Calculated properties

Task: estimate the r2SCAN+SOC result for a thorium dodecaboride(001) slab (space group Fm-3m, no. 225) (7.6 Å film) (remark: doubtful: the average over energy may be far from the value at the Fermi level itself, and can even change the other way).
Answer: electronic DOS in a window of about ±0.2 eV centered on the Fermi energy 0.374 states/eV per atom

Q: What does GGA-PBEsol give for a PbRuO4(100) slab (space group P-42_1m, no. 113) (7.1 Å film)?
A: The work function φ is 5.32 eV.

Q: What does GGA-PBE give for MoPt2-type VNi2?
A: The formation energy per atom is -0.25 eV per atom.

Q: What does LDA give for Cd4S2TeSe (space group Pm, no. 6)?
A: The volume is 27.2 Å3/atom.